We ran r2SCAN on Y4Se3S in Cmmm and found that its ρ_calc is 5.57 g/cc, its formation energy with respect to competing phases is 4 meV atom⁻¹, its energy of cohesion is 5.46 eV atom⁻¹ and its DOS at the Fermi level is 0.37 per eV per atom.
We ran r2SCAN+rVV10 on GdHBrF in R-3m and found that its net spin moment is 0.00 μB per atom.
When SnO2 in P3221 is calculated with r2SCAN, the computed Eg is 2.41 eV. When SnO2 (tetragonal, P42/mnm) is measured, the band gap is 3.6 eV.
We ran HSE06 on Al8Ge7SiO28 in P1 and found that its V/N is 11.4 Å3/atom.
When BaSr3Sn4O12 in Pm is calculated with r2SCAN, the E_form is -2.47 eV atom⁻¹.
When Zn2SiTe4 in I-42m is calculated with r2SCAN, the shear modulus is 20 GPa and the Young's modulus is 50 GPa.
We ran PBEsol on Ca2Co3O8 in C2/m and found that its E_form is -1.72 eV atom⁻¹.
When TiTa2B2 in P4/mbm is calculated with r2SCAN, the net spin moment is 0.00 μB per atom.